First-principles data

Crystal, Space group, System, Theory, Remark, Ionization energy [eV]
MgWO4 (001), "P2/c, No. 13", "top layer O, then O and MgW, from the bulk band edges", HSE06 hybrid DFT, -, 8.67
Ba4HfRu3O12, R-3m, "(0001) surface, ending in 3 O over Ba and Ru, from the bulk band edges", HSE06 hybrid DFT, -, 5.39
SrZr(PO4)2 (001), "P-1, No. 2", "top layer 2 O, then P, from the bulk band edges", r2SCAN meta-GGA, -, 8.36
ν-SmBO3 (100), -, "top layer O, then O and Sm, from the bulk band edges", r2SCAN meta-GGA, 4f levels left out, 6.27
LiUN2, I41/amd, "(001) surface, ending in N over LiU, from the bulk band edges", r2SCAN meta-GGA, -, 2.06
BaCu2SnSeS3 (010), "P1, No. 1", "top layer a half layer of Ba, then Se, from the bulk band edges", r2SCAN+rVV10, -, 3.62
KPb2Br5 (112), "I4/mcm, No. 140", "top layer a half layer of Br, then a half layer of K2Pb2, Br, a half layer of Br and Pb, from the bulk band edges", r2SCAN+rVV10, -, 6.32
SrRuTaO6, P312, "(0001) surface, ending in half a plane of Sr over 3 O, from the bulk band edges", r2SCAN meta-GGA, -, 4.17
(NH4)3Ga2(PO4)3 (110), "C2/c, No. 15", "top layer HO, then HO and N2H2P, from the bulk band edges", HSE06 hybrid DFT, -, 7.54
Y2Be2GeO7 (201), "P-421m, No. 113", "top layer 2 O, then O, from the bulk band edges", HSE06 hybrid DFT, -, 7.57
K2SnBr6 (201), "P4/mnc, No. 128", "top layer a half layer of Br, then a half layer of Br, a half layer of K2Br2, a half layer of Br, Sn, a half layer of Br and K2Br2, from the bulk band edges", r2SCAN+rVV10, -, 7.04
SrTeO3 (100), "P21/c, No. 14", "top layer O, then Te, from the bulk band edges", r2SCAN meta-GGA, -, 5.66
beta-B2O3, Cmc21, "(010) surface, ending in O over B, from the bulk band edges", HSE06 hybrid DFT, -, 9.19
Na3Ca2BiO6, Fddd, "(001) surface, ending in Na over CaO2, from the bulk band edges", r2SCAN meta-GGA, -, 4.64
CsVO2(SeO3), "P21, No. 4", "(100) surface, top layer O, then O and Se, from the bulk band edges", r2SCAN meta-GGA, -, 6.94
Tl2Zr3OF12 (10-14), "R-3m, No. 166", "top layer a half layer of F, then a half layer of F and F, from the bulk band edges", HSE06 hybrid DFT, -, 8.35
K2LiAlP2 (011), "Ibam, No. 72", "top layer P, then K, from the bulk band edges", r2SCAN meta-GGA, -, 3.89
LaMoO4 (11-1), "C2/c, No. 15", "top layer a half layer of O, then Mo, O, O, La, O, O, La, O, O, Mo, 2 O and Mo, from the bulk band edges", r2SCAN+U, -, 6.02
Cu2CdSiSe2S2 (201), "C2, No. 5", "top layer Cu, then Se, from the bulk band edges", HSE06 hybrid DFT, -, 5.77
La2MgZnS5 (010), "Cmc21, No. 36", "top layer S, then Mg, from the bulk band edges", HSE06 hybrid DFT, -, 6.11
CsSb(PO4)2 (10-10), "P-3, No. 147", "top layer O (out of PO2), then PO (out of PO2) and O, from the bulk band edges", r2SCAN meta-GGA, -, 8.41
BaIr2Si9, C2/c, "(010) surface, ending in half a plane of Si over Ba, from the bulk band edges", r2SCAN meta-GGA, -, 4.78
BaMn2O3 (010), "Immm, No. 71", "top layer BaMn2O3, then BaMn2O3, from the bulk band edges", HSE06 hybrid DFT, -, 4.09
Cd3TeS2, Fdd2, "(132) surface, ending in Cd3TeS2 over Cd3TeS2, from the bulk band edges", HSE06 hybrid DFT, -, 6.11